DFT results

formula & space group & theory & theoretical minimum direct band gap [eV] \\
\hline
LiPO$_2$ & P4mm & rev-vdW-DF2 & 1.551 \\